Calculated properties

When V migration by the vacancy mechanism in Ni2Al3 (P-3m1) (on Al's site, paired with a vacancy of Al) is calculated with PBEsol on r²SCAN geometries, the magnetic moment of V at the transition state is 0 μB.